With r²SCAN+rVV10, we obtain for luzonite Ga<sub>0.75</sub>Al<sub>0.25</sub>As (No. 215) a heat of formation of -0.47 eV/atom.

Calculations on As2Ni3Tb (C2/m) with r2SCAN yield a heat of formation of -0.78 eV/atom.

With r2SCAN, we obtain for SrCa5O6 (C2/m) a heat of formation of -3.16 eV/atom.

With r2SCAN, we obtain for Sc<sub>17</sub>CrIr<sub>6</sub>O<sub>36</sub> (No. 1) a heat of formation of -2.96 eV/atom.